crystal, system, theory, remark, "final-state energy on the reaction path, measured from the unreacted neutral site and isolated HF [eV]"
normal Hf-O bond near the interface of a-HfO₂ on a MoS₂ monolayer, "2.1 Å into the amorphous HfO2 from interface 1, total charge 0, reaction: Hf-O + HF → Hf-F + H-O", HISS, one path at one site in one model; not checked against measurements, -0.92